IrRhIn2(110) slab (space group Fm-3m), film 4.5 angstroms in thickness by PBEsol (remark: doubtful) => electronic density of states near the Fermi level (within about 0.2 eV) 0.861 states/eV per atom
MnRu3 (space group Pmmn) by r2SCAN => electronic density of states near the Fermi level (within about 0.2 eV) 0.891 states/eV per atom
NbMo2Se6 (space group Cm), sheet, 1 layer by LDA => electronic density of states near the Fermi level (within about 0.2 eV) 0.511 states/eV per atom
Hf2Zr2NbN5 (space group Imm2) by r2SCAN => electronic density of states near the Fermi level (within about 0.2 eV) 0.361 states/eV per atom, G_VRH 154.7 GPa, isotropic Young's modulus in the Voigt–Reuss–Hill (VRH) scheme 391.2 GPa, Voigt-Reuss-Hill Poisson ratio ν_VRH 0.265, vL (polycrystal) 6.939 km s⁻¹, speed of sound (shear waves, polycrystal) 3.924 km s⁻¹